The (Ge_Al + Ca_Al) complex in corundum (aluminium oxide) (charge +2, spin 1, about C1 symmetry, nucleus: Al with 6 O at 1.80 to 2.15 Å, 5.86 Å from the atom with the most spin) was studied in hybrid DFT (HSE06), where its ²⁷Al nuclear quadrupole coupling constant (NQCC) equals -7.07 MHz, its quadrupolar asymmetry parameter ηQ equals 0.86, its spin density integrated over the atom's Voronoi cell equals -0.007 electrons, its spin-up minus spin-down s occupation in the atom's PAW sphere equals -0.003 electrons, its l = 1 component of the spin population in the atom's PAW sphere equals -0.004 electrons and its d-projected spin magnetization within the atom's PAW sphere equals -0.001 electrons.